Compound  Space group  Case  Method  ΔHf [eV/atom]
KAg15Cd8Si8Se24S8  P1  no spin  HSEsol  -0.50
NaInSiO3  Cc  -  DFT-r2SCAN  -2.22
AcFeGe2O7  P3121  -  r2SCAN+U  -2.31
ScAlP2  P3m1  -  DFT-r2SCAN  -0.98
TaSeCl  F-43m  -  vdW-DF-cx  -1.00
ScTaBC  Cmcm  -  DFT-r2SCAN  -0.69
calcium magnesium nitride Ca5Mg4N6  C2/m  -  DFT-r2SCAN  -0.94
LiPd2O4  I41/amd  -  DFT-r2SCAN  -0.85